r2SCAN-D4//ωB97X-D3(BJ) run on gaseous MoOBr4, name: tetrabromooxomolybdenum (remark: not checked against measurements) finished: VIE = 9.43 eV, adiabatic ionization potential with rearrangement of the cation = 9.12 eV, vertical EA = 3.87 eV, EA (adiabatic) = 4.12 eV, first VDE of the corresponding monoanion = 4.13 eV
r2SCAN+rVV10 run on SiH4* on rutile SnO2(110) fluorinated with 4.7 on-top and 4.7 bridging F per nm², coverage 0.78 per nm², reacted: split into SiH2F2 (with F2 from the surface, unbound) and H2 (unbound), 2 Si-H bonds opened and 1 H-H bond formed (remark: not checked against measurements; electrons probably enter the slab's conduction band, so it's sensitive to the cell and method; depends on the slab's thickness; other products may be lower) finished: reactive chemisorption energy, gas-phase reference (negative = exothermic) = -1.65 eV
r2SCAN+rVV10 run on single Zn atom on Se-deficient freestanding monolayer 1T-PtSe2, one Se atom removed from the top surface, at the transition state for passing through finished: z (mid-plane of the sheet = 0) = -0.63 Å, atoms-in-molecules (AIM) charge on Zn = 0.76 e, Hirshfeld-partitioned spin magnetization on Zn = 0.01 Bohr magnetons, total magnetization = 0 Bohr magnetons, nearest-neighbour Zn–Se distance = 2.41 Å, nearest-neighbour Zn–Pt distance = 2.44 Å
DD-PBE0 run on interstitial O in amorphous Ga-Zn oxide (Ga:Zn = 5:1), at a site where it rests at charge 0 as a peroxide ion, with O bonded to Ga at 1.84 Å, and O bonded to Ga at 1.87 Å, Ga at 1.93 Å (remark: a learned potential made the glass; not checked against measurements, and a related check on crystals missed; one site in one model) finished: charge-state transition level (0/2-) under the CBM = 2.21 eV, charge-state transition level (0/2-) referenced to the VBM = 2.48 eV